Calculated properties

When rutile GeO2 (P42/mnm) with W on 6.25% of the Ge sites (2.2×10²¹ cm⁻³) (periodic array of neutral dopants, at the undoped r2SCAN lattice, site symmetry mmm, no spin-orbit coupling) is calculated with r2SCAN (remark: not checked against measurements; another form is close in energy, and other methods may prefer it; dopant states pin the Fermi level, so the carrier count is an estimate), the share of the conduction band edge on W is 1.0 % and the spin splitting of the conduction band edge (minority minus majority) is 0.032 eV.